DFT results

* inverse spinel CuFe2O4 in No. 74: PBE+U spin moment of Cu 0.54 μB, spin moment of Fe 3.84 μB
* CuHg(SeO3)2 in No. 14: LAK spin moment of Cu 0.71 μB